Compound	Symmetry	Functional	Average Bader volume per Y atom [Å^3]	Average Bader volume per Co atom [Å^3]	Average Bader volume per C atom [Å^3]
Y3CoC4	P-1	DFT (r2SCAN)	14.9	15.8	13.8